Calculated properties

Compound, Space group, Method, Result
monoclinic Al3 F11, "C2/c, monoclinic", r²SCAN, formation enthalpy -3.33 eV atom⁻¹
monoclinic In1 O4 W1, "P2/c, monoclinic", r2SCAN+U, volume per atom 12.0 Å³ per atom
tetragonal Al1 As2 Au1 Ga2 Te2, "P-4m2, tetragonal", r2SCAN+rVV10, formation enthalpy -0.34 eV atom⁻¹
tetragonal Hg1 K2 Pb1 S4, "I-42m, tetragonal", r2SCAN+rVV10, D_calc 5.00 g cm⁻³; energy relative to competing phases 76 meV per atom; cohesive energy E_c 3.00 eV atom⁻¹